LiScS₂ (No. 187) / PBE (remark: doubtful) / effective mass of electrons: 0.98 mₑ
ordered Zn₀.₅Cd₀.₅Te (No. 156), 3:3 superlattice / PBE / effective mass of electrons: 0.06 mₑ
GaBIn₂P₄ (No. 115), 1:1 superlattice / MS2 (remark: doubtful) / effective mass of electrons: 0.26 mₑ
strontium titanium trioxide (No. 99) / revTPSS / effective mass of electrons: 0.60 mₑ; vs expt.: SrTiO3 (Pm-3m): electron mass 1.3 m_e (density-of-states, degenerate n-type, Schottky barrier tunnelling)